{"compound": "orthorhombic Hf3ZrN2", "space_group": "Amm2", "method": "GGA-PBEsol", "lattice constant a [Å]": 3.235, "lattice constant b [Å]": 7.473, "lattice constant c [Å]": 7.544, "density [g/cm³]": 11.92, "mean distance to the nearest neighbour [Å]": 2.217}
{"compound": "trigonal Al2Cu", "space_group": "P-3m1", "system": "+1% strain applied along the [1-100] axis", "method": "GGA-PBEsol", "lattice constant a [Å]": 2.867, "lattice constant c [Å]": 6.151, "density [g/cm³]": 4.483, "mean distance to the nearest neighbour [Å]": 2.546, "shortest distance from Cu to its first shell of neighbours [Å]": 2.546, "longest distance from Cu to its first shell of neighbours [Å]": 2.867, "measured": "unstrained Al2Cu (θ, I4/mcm): density 4.36 g/cm³"}
{"compound": "tetragonal Ba2ScTaO6", "space_group": "P4/mmm", "system": "ε_biax = -3.6% in the (001) plane", "method": "GGA-PBE", "lattice constant a [Å]": 3.982, "lattice constant c [Å]": 8.614, "density [g/cm³]": 7.252, "mean distance to the nearest neighbour [Å]": 2.153, "shortest distance from Sc to its first shell of neighbours [Å]": 1.991, "longest distance from Sc to its first shell of neighbours [Å]": 2.314}
{"compound": "trigonal MoReS4", "space_group": "P-3m1", "system": "at p = 2 GPa", "method": "PBE+D3(BJ)", "lattice constant a [Å]": 3.116, "lattice constant c [Å]": 23.44, "density [g/cm³]": 6.917, "mean distance to the nearest neighbour [Å]": 2.390, "shortest distance from Re to its first shell of neighbours [Å]": 2.379, "longest distance from Re to its first shell of neighbours [Å]": 2.409}